First-principles data

At the r2SCAN meta-GGA level, a-Hf0.5Zr0.5O2/a-SiO2 interface with a nearby oxygen vacancy (at a depth of 3.1 Å in amorphous SiO2 from interface 1, 2-fold coordinated by Si) (remark: one site in one model; shallow levels aren't counted) shows a stable charge state at the a-Hf0.5Zr0.5O2 VBM of 2 e and a stable charge state with the Fermi level at the conduction band minimum of a-Hf0.5Zr0.5O2 of 0.00 e.